First-principles data

We ran r²SCAN+rVV10 on HCl adsorbed on Si₀.₅Ge₀.₅(100) with OH on the Si and H on the Ge of each dimer, on alternate sides of the row (coverage 0.82 per nm², intact) (remark: one random arrangement of the alloy) and found that its shortest hydrogen bond (Cl-H···O, from the adsorbate's H to the acceptor) is 1.67 Å and its largest change in Cl-H bond length on adsorption is 0.049 Å.
We ran HSE on the V_O+H complex in a-InZnO with In:Zn = 2:1 (mean over 5 sites with 3 In + 1 Zn around the site) (remark: a learned potential made the glass; not checked against measurements) and found that its reaction energy per H of filling the vacancy from H2 gas (negative if favourable) (charge 0 when empty and +1 when filled, Fermi level at the conduction band minimum) is -1.10 eV.